Calculated properties

A neutral Ta-on-Te antisite (next to 3 Cu and 1 Ta) in Cu6TaVTe8 [P-4m2] (32-atom cell, from the pure elements) was studied in r2SCAN (remark: doubtful: it includes the strain energy of another functional's geometry), where its formation energy equals 5.2 eV.